At the PET-MAD-S 1.6 (machine-learned potential) level, LiCu2Cd [P63/mmc, No. 194] shows a bulk modulus of 69 GPa.

At the PBE level, Li2Ag5 [C2/m, No. 12] shows a density of states within about 0.2 eV of the Fermi level of 0.292 states/eV per atom.

At the LDA level, a 2D sheet of ordered In0.75Ga0.25Se0.25S0.75 (remark: doubtful) shows an ionization potential of 6.49 eV.

At the PBE level, a (100)-oriented AgCuNiSn surface [Pmn21, No. 31] (t_film = 6.7 Å) shows a surface energy of 0.90 J/m².

According to PBE+D3(BJ), BiNbC2 [R3m] has a lattice constant a of 3.463 Å, a lattice constant c of 21.19 Å, a density of 7.376 g/cm³, a mean distance to the nearest neighbour of 2.121 Å and a mean spacing of the layers of 7.064 Å.

At the PBEsol level, InGa2As2Sb [P3m1] shows a computed band gap of 0.00 eV.

According to HSE06, ordered Si0.5Sn0.5 [P3m1, No. 156] has a computed widest gap near the Fermi level of 0.792 eV and a computed gap between filled and empty levels of 0.792 eV.

At the PBE level, a titanium dopant on an yttrium site in YC2 [Immm, No. 71] (+1% biaxial strain in the (100) plane, 1/8 doping) shows a substitution energy of 1.99 eV.